Simulation summary

* monoclinic ordered Sn0.25Ge0.75Se in Pm, +2% uniaxial strain along [100], other dimensions held: rev-vdW-DF2 conduction-band effective mass 0.38 mₑ
* monoclinic CGeSi2 in Cm: SevenNet-l3i5 (machine-learned potential) (remark: doubtful: it relaxed to a cell whose proportions differ from the given one's by over 8%) volume 15.4 Å³ per atom
* TaCu in R-3m, +0.75% biaxial strain in the (0001) plane: PBEsol relative change in the (0001) interplanar spacing -0.475 %
* trigonal Ge2In2O5 in P-3m1: LDA calculated direct gap Eg,dir 0.395 eV
* WTiMo2Te8 in Pm, +1.5% biaxial strain in the (010) plane: PBE+D3(BJ) volume 24.7 Å³ per atom
* trigonal AlGa3N3Sb in P3m1: LDA volume 14.5 Å³ per atom
* pyrochlore La2O7Ti2, +1% biaxial strain in the (110) plane: HSEsol calculated band gap 4.30 eV; vs experimental value: unstrained La2O7Ti2 (monoclinic perovskite, P21): band gap = 3.8 eV
* monoclinic ordered Ge0.625Si0.375 in Cm, +1.5% uniaxial strain along [100]: PBEsol (remark: doubtful: the gap is so narrow that the bands may be inverted) conduction-band effective mass 0.14 mₑ